Within r²SCAN, an O atom (bonded to 2 Ga and 1 Zn; to 2 Ga and 2 Zn without the defect; 2.74 Å from the defect) at an O vacancy holding one H (charge -1; as H on metal; the missing O was bonded to 2 Ga and 1 Zn; nearest metals Ga at 1.7 Å, Ga at 1.8 Å, Zn at 3.1 Å, Zn at 3.3 Å and In at 3.4 Å) in a-InGaZnO4 (low density, 5.24 g/cc) (remark: not checked against measurements; a learned potential made the glass; metals trap two of the electrons, and in HSE06 such forms are almost never as stable as charge +1; without the cell's charged background, about 0.2 eV higher per unit of positive charge; with the core hole its sign may differ) is found to have an initial-state O 1s core-level shift (CLS) from the mean O binding energy in the defect-free film of 0.05 eV and an O 1s binding energy shift in the initial-state approximation, relative to the same atom without the defect of -0.30 eV.
An O atom (bonded to 4 Zn; 3.52 Å from the defect) at an O vacancy (charge +2; the missing O was bonded to 4 Zn; nearest metals Zn at 2.0 Å, Zn at 2.4 Å, Zn at 2.4 Å, Zn at 2.5 Å and Zn at 3.2 Å) in amorphous In-Zn-O with In:Zn = 1:5 was studied in r²SCAN (remark: not checked against measurements; a learned potential made the glass; includes a lasting rearrangement of the glass; without the cell's charged background, about 0.2 eV higher per unit of positive charge; with the core hole its sign may differ), where its initial-state O 1s core-level shift (CLS) from the mean O binding energy in the defect-free film equals 0.22 eV and its O 1s binding energy shift in the initial-state approximation, relative to the same atom without the defect equals 0.23 eV.
An O atom (bonded to 2 In and 1 Ga; 1.77 Å from the defect) at interstitial H (charge +1; as a hydroxyl; nearest metals Ga at 2.4 Å, In at 2.6 Å, In at 2.6 Å, In at 2.9 Å and Ga at 3.2 Å) in amorphous indium gallium zinc oxide with an atomic ratio of In:Ga:Zn = 4:1:1 was studied in r²SCAN (remark: not checked against measurements; a learned potential made the glass; without the cell's charged background, about 0.2 eV higher per unit of positive charge; with the core hole its sign may differ), where its initial-state O 1s core-level shift (CLS) from the mean O binding energy in the defect-free film equals -0.23 eV and its O 1s binding energy shift in the initial-state approximation, relative to the same atom without the defect equals 0.29 eV.
Within r²SCAN, an O atom (bonded to 3 In; to 4 In without the defect; 2.72 Å from the defect) at interstitial H (charge -1; as a hydroxyl; nearest metals In at 2.6 Å, In at 2.7 Å, In at 2.7 Å, In at 2.8 Å and In at 2.9 Å) in amorphous form of In2O3 (remark: not checked against measurements; a learned potential made the glass; it may ionize in a larger cell; metals trap two of the electrons, and in HSE06 such forms are almost never as stable as charge +1; without the cell's charged background, about 0.2 eV higher per unit of positive charge; with the core hole its sign may differ) is found to have an initial-state O 1s core-level shift (CLS) from the mean O binding energy in the defect-free film of 0.06 eV and an O 1s binding energy shift in the initial-state approximation, relative to the same atom without the defect of 0.13 eV.
Within r²SCAN, an O atom (bonded to 3 Ga; 3.83 Å from the defect) at interstitial H (charge +1; as a hydroxyl; nearest metals Ga at 2.5 Å, Ga at 2.6 Å, Ga at 2.9 Å, Ga at 3.0 Å and Ga at 3.3 Å) in amorphous form of Ga2O3 (remark: not checked against measurements; a learned potential made the glass; without the cell's charged background, about 0.2 eV higher per unit of positive charge; with the core hole its sign may differ) is found to have an initial-state O 1s core-level shift (CLS) from the mean O binding energy in the defect-free film of 0.26 eV and an O 1s binding energy shift in the initial-state approximation, relative to the same atom without the defect of 0.02 eV.
An O atom (bonded to 1 Ga and 2 Zn; 3.01 Å from the defect) at interstitial H (charge +1; as a hydroxyl; nearest metals Zn at 2.6 Å, Zn at 2.7 Å, Zn at 2.8 Å, Zn at 3.0 Å and Zn at 3.0 Å) in amorphous Ga-Zn-O with Ga:Zn = 1:5 was studied in r²SCAN (remark: not checked against measurements; a learned potential made the glass; includes a lasting rearrangement of the glass; without the cell's charged background, about 0.2 eV higher per unit of positive charge; with the core hole its sign may differ), where its initial-state O 1s core-level shift (CLS) from the mean O binding energy in the defect-free film equals -0.37 eV and its O 1s binding energy shift in the initial-state approximation, relative to the same atom without the defect equals 0.07 eV.
Within r²SCAN, an O atom (bonded to 1 In, 1 Ga and 1 Zn; 3.58 Å from the defect) at an O vacancy (charge +2; the missing O was bonded to 3 In; nearest metals In at 2.5 Å, In at 2.5 Å, In at 2.5 Å, In at 3.3 Å and Zn at 3.4 Å) in amorphous indium gallium zinc oxide with an atomic ratio of In:Ga:Zn = 2:1:2 (remark: not checked against measurements; a learned potential made the glass; includes a lasting rearrangement of the glass; without the cell's charged background, about 0.2 eV higher per unit of positive charge; with the core hole its sign may differ) is found to have an initial-state O 1s core-level shift (CLS) from the mean O binding energy in the defect-free film of 0.36 eV and an O 1s binding energy shift in the initial-state approximation, relative to the same atom without the defect of -0.05 eV.
Within r²SCAN, an O atom (of a hydroxyl; neighbours Zn at 2.01 Å (which has 6 O), In at 2.18 Å (5 O), In at 2.36 Å (6 O); H at 0.967 Å; 0.97 Å from the defect) at interstitial H (charge +1; as a hydroxyl; nearest metals Zn at 2.4 Å, In at 2.5 Å, Ga at 2.6 Å, Ga at 2.9 Å and In at 2.9 Å) in amorphous indium gallium zinc oxide with an atomic ratio of In:Ga:Zn = 3:1:2 (remark: not checked against measurements; a learned potential made the glass; includes a lasting rearrangement of the glass; without the cell's charged background, about 0.2 eV higher per unit of positive charge; with the core hole its sign may differ) is found to have an initial-state O 1s core-level shift (CLS) from the mean O binding energy in the defect-free film of 0.77 eV and an O 1s binding energy shift in the initial-state approximation, relative to the same atom without the defect of 0.92 eV.
Within r²SCAN, an O atom (bonded to 2 Ga and 1 Zn; 2.75 Å from the defect) at interstitial H (charge -1; as H on metal; nearest metals Ga at 1.6 Å, Zn at 2.1 Å, Ga at 2.6 Å, Zn at 2.7 Å and Ga at 3.1 Å) in amorphous indium gallium zinc oxide with an atomic ratio of In:Ga:Zn = 1:1:2 (remark: not checked against measurements; a learned potential made the glass; usually not the lowest form at this charge; without the cell's charged background, about 0.2 eV higher per unit of positive charge; with the core hole its sign may differ) is found to have an initial-state O 1s core-level shift (CLS) from the mean O binding energy in the defect-free film of -0.13 eV and an O 1s binding energy shift in the initial-state approximation, relative to the same atom without the defect of -0.34 eV.
An O atom (bonded to 3 In and 1 Zn; 3.88 Å from the defect) at interstitial H (charge -1; as H on metal; nearest metals In at 1.8 Å, Zn at 2.2 Å, Zn at 2.9 Å, Zn at 2.9 Å and Ga at 3.1 Å) in amorphous indium gallium zinc oxide with an atomic ratio of In:Ga:Zn = 1:3:2 was studied in r²SCAN (remark: not checked against measurements; a learned potential made the glass; usually not the lowest form at this charge; includes a lasting rearrangement of the glass; without the cell's charged background, about 0.2 eV higher per unit of positive charge; with the core hole its sign may differ), where its initial-state O 1s core-level shift (CLS) from the mean O binding energy in the defect-free film equals 0.02 eV and its O 1s binding energy shift in the initial-state approximation, relative to the same atom without the defect equals 0.12 eV.
An O atom (bonded to 3 Ga; 2.70 Å from the defect) at interstitial H (charge +1; as a hydroxyl; nearest metals Ga at 2.3 Å, Ga at 2.6 Å, Ga at 2.6 Å, Ga at 2.7 Å and Ga at 2.9 Å) in amorphous In-Ga oxide (In:Ga = 1:5) was studied in r²SCAN (remark: not checked against measurements; a learned potential made the glass; without the cell's charged background, about 0.2 eV higher per unit of positive charge; with the core hole its sign may differ), where its initial-state O 1s core-level shift (CLS) from the mean O binding energy in the defect-free film equals -0.05 eV and its O 1s binding energy shift in the initial-state approximation, relative to the same atom without the defect equals 0.07 eV.
Within r²SCAN, an O atom (bonded to 1 Ga and 2 Zn; 3.89 Å from the defect) at interstitial H (charge -1; as a hydroxyl; nearest metals Ga at 2.3 Å, Zn at 2.3 Å, In at 2.6 Å, Ga at 2.8 Å and Ga at 3.0 Å) in amorphous indium gallium zinc oxide with an atomic ratio of In:Ga:Zn = 1:2:1 (remark: not checked against measurements; a learned potential made the glass; it may ionize in a larger cell; metals trap two of the electrons, and in HSE06 such forms are almost never as stable as charge +1; without the cell's charged background, about 0.2 eV higher per unit of positive charge; with the core hole its sign may differ) is found to have an initial-state O 1s core-level shift (CLS) from the mean O binding energy in the defect-free film of 0.18 eV and an O 1s binding energy shift in the initial-state approximation, relative to the same atom without the defect of 0.23 eV.
Within r²SCAN, an O atom (bonded to 1 Ga and 3 Zn; 2.81 Å from the defect) at an O vacancy holding one H (charge -1; as H on metal; the missing O was bonded to 2 Ga and 2 Zn; nearest metals Ga at 1.3 Å, Zn at 1.8 Å, Zn at 2.1 Å, Zn at 3.2 Å and Zn at 3.4 Å) in amorphous Ga-Zn-O with Ga:Zn = 1:1 (remark: not checked against measurements; a learned potential made the glass; metals trap two of the electrons, and in HSE06 such forms are almost never as stable as charge +1; without the cell's charged background, about 0.2 eV higher per unit of positive charge; with the core hole its sign may differ) is found to have an initial-state O 1s core-level shift (CLS) from the mean O binding energy in the defect-free film of 0.34 eV and an O 1s binding energy shift in the initial-state approximation, relative to the same atom without the defect of 0.06 eV.
An O atom (bonded to 4 In; to 3 In without the defect; 3.73 Å from the defect) at an O vacancy holding one H (charge +1; as H on metal; the missing O was bonded to 3 In; nearest metals In at 1.9 Å, In at 2.2 Å, In at 2.8 Å, In at 3.3 Å and In at 3.6 Å) in amorphous indium gallium zinc oxide with an atomic ratio of In:Ga:Zn = 10:1:1 was studied in r²SCAN (remark: not checked against measurements; a learned potential made the glass; without the cell's charged background, about 0.2 eV higher per unit of positive charge; with the core hole its sign may differ), where its initial-state O 1s core-level shift (CLS) from the mean O binding energy in the defect-free film equals 0.10 eV and its O 1s binding energy shift in the initial-state approximation, relative to the same atom without the defect equals 0.11 eV.
Within r²SCAN, an O atom (bonded to 3 In and 1 Zn; 3.22 Å from the defect) at interstitial H (charge -1; as a hydroxyl; nearest metals In at 2.7 Å, In at 2.8 Å, In at 2.9 Å, Ga at 2.9 Å and Ga at 2.9 Å) in amorphous In-Ga-Zn oxide (In:Ga:Zn = 2:1:1) (remark: not checked against measurements; a learned potential made the glass; metals trap two of the electrons, and in HSE06 such forms are almost never as stable as charge +1; includes a lasting rearrangement of the glass; without the cell's charged background, about 0.2 eV higher per unit of positive charge; with the core hole its sign may differ) is found to have an initial-state O 1s core-level shift (CLS) from the mean O binding energy in the defect-free film of -0.19 eV and an O 1s binding energy shift in the initial-state approximation, relative to the same atom without the defect of 0.00 eV.
An O atom (bonded to 1 In and 2 Ga; 3.94 Å from the defect) at interstitial H (charge -1; as H on metal; nearest metals Ga at 1.5 Å, Ga at 2.5 Å, In at 2.6 Å, In at 3.0 Å and In at 3.1 Å) in amorphous indium gallium zinc oxide with an atomic ratio of In:Ga:Zn = 2:2:1 was studied in r²SCAN (remark: not checked against measurements; a learned potential made the glass; usually not the lowest form at this charge; includes a lasting rearrangement of the glass; without the cell's charged background, about 0.2 eV higher per unit of positive charge; with the core hole its sign may differ), where its initial-state O 1s core-level shift (CLS) from the mean O binding energy in the defect-free film equals 0.37 eV and its O 1s binding energy shift in the initial-state approximation, relative to the same atom without the defect equals 0.12 eV.
An O atom (bonded to 2 Ga; 3.11 Å from the defect) at interstitial H (charge +1; as a hydroxyl; nearest metals Ga at 2.3 Å, Ga at 2.4 Å, Zn at 2.4 Å, Ga at 2.7 Å and Ga at 2.8 Å) in amorphous Ga-Zn-O with Ga:Zn = 5:1 was studied in r²SCAN (remark: not checked against measurements; a learned potential made the glass; without the cell's charged background, about 0.2 eV higher per unit of positive charge; with the core hole its sign may differ), where its initial-state O 1s core-level shift (CLS) from the mean O binding energy in the defect-free film equals -0.76 eV and its O 1s binding energy shift in the initial-state approximation, relative to the same atom without the defect equals 0.16 eV.
An O atom (bonded to 2 In and 2 Zn; 3.04 Å from the defect) at an O vacancy (charge 0; the missing O was bonded to 4 Zn; nearest metals Zn at 1.6 Å, Zn at 1.7 Å, Zn at 1.8 Å, Zn at 1.9 Å and Zn at 2.7 Å) in amorphous indium gallium zinc oxide with an atomic ratio of In:Ga:Zn = 1:3:6 was studied in r²SCAN (remark: not checked against measurements; a learned potential made the glass; with the core hole its sign may differ), where its initial-state O 1s core-level shift (CLS) from the mean O binding energy in the defect-free film equals 0.06 eV and its O 1s binding energy shift in the initial-state approximation, relative to the same atom without the defect equals 0.07 eV.
An O atom (neighbours Zn at 2.02 Å (which has 4 O), Zn at 2.04 Å (4 O), Zn at 2.05 Å (4 O), In at 2.20 Å (5 O); 2.07 Å from the defect) at an O vacancy (charge +2; the missing O was bonded to 1 In and 3 Zn; nearest metals Zn at 1.9 Å, In at 2.6 Å, Zn at 2.7 Å, Zn at 2.7 Å and Zn at 3.1 Å) in amorphous In-Zn oxide (In:Zn = 1:3) was studied in r²SCAN (remark: not checked against measurements; a learned potential made the glass; without the cell's charged background, about 0.2 eV higher per unit of positive charge; with the core hole its sign may differ), where its initial-state O 1s core-level shift (CLS) from the mean O binding energy in the defect-free film equals 0.76 eV and its O 1s binding energy shift in the initial-state approximation, relative to the same atom without the defect equals 1.26 eV.
Within r²SCAN, an O atom (bonded to 2 In, 1 Ga and 1 Zn; 2.77 Å from the defect) at interstitial H (charge -1; as a hydroxyl; nearest metals In at 2.7 Å, In at 2.8 Å, In at 2.9 Å, Ga at 2.9 Å and Zn at 3.1 Å) in amorphous In-Ga-Zn oxide (In:Ga:Zn = 3:1:1) (remark: not checked against measurements; a learned potential made the glass; it may ionize in a larger cell; metals trap two of the electrons, and in HSE06 such forms are almost never as stable as charge +1; includes a lasting rearrangement of the glass; without the cell's charged background, about 0.2 eV higher per unit of positive charge; with the core hole its sign may differ) is found to have an initial-state O 1s core-level shift (CLS) from the mean O binding energy in the defect-free film of 0.16 eV and an O 1s binding energy shift in the initial-state approximation, relative to the same atom without the defect of 0.25 eV.
An O atom (bonded to 3 In and 1 Zn; 3.83 Å from the defect) at an O vacancy (charge 0; the missing O was bonded to 4 In; nearest metals In at 1.5 Å, In at 2.1 Å, In at 2.2 Å, In at 2.6 Å and Zn at 3.7 Å) in amorphous indium gallium zinc oxide with an atomic ratio of In:Ga:Zn = 5:1:6 was studied in r²SCAN (remark: not checked against measurements; a learned potential made the glass; with the core hole its sign may differ), where its initial-state O 1s core-level shift (CLS) from the mean O binding energy in the defect-free film equals 0.56 eV and its O 1s binding energy shift in the initial-state approximation, relative to the same atom without the defect equals -0.05 eV.
An O atom (bonded to 1 Ga and 2 Zn; 3.89 Å from the defect) at interstitial H (charge +1; as a hydroxyl; nearest metals Ga at 2.4 Å, Zn at 2.5 Å, Ga at 2.7 Å, Ga at 2.8 Å and Zn at 2.8 Å) in amorphous Ga-Zn-O with Ga:Zn = 2:1 was studied in r²SCAN (remark: not checked against measurements; a learned potential made the glass; without the cell's charged background, about 0.2 eV higher per unit of positive charge; with the core hole its sign may differ), where its initial-state O 1s core-level shift (CLS) from the mean O binding energy in the defect-free film equals -0.08 eV and its O 1s binding energy shift in the initial-state approximation, relative to the same atom without the defect equals 0.09 eV.
An O atom (bonded to 1 In, 1 Ga and 2 Zn; 3.97 Å from the defect) at interstitial H (charge +1; as a hydroxyl; nearest metals Ga at 2.4 Å, Zn at 2.6 Å, In at 2.6 Å, Ga at 3.1 Å and Ga at 3.5 Å) in amorphous In-Ga-Zn oxide (In:Ga:Zn = 1:1:4) was studied in r²SCAN (remark: not checked against measurements; a learned potential made the glass; without the cell's charged background, about 0.2 eV higher per unit of positive charge; with the core hole its sign may differ), where its initial-state O 1s core-level shift (CLS) from the mean O binding energy in the defect-free film equals 0.82 eV and its O 1s binding energy shift in the initial-state approximation, relative to the same atom without the defect equals 0.08 eV.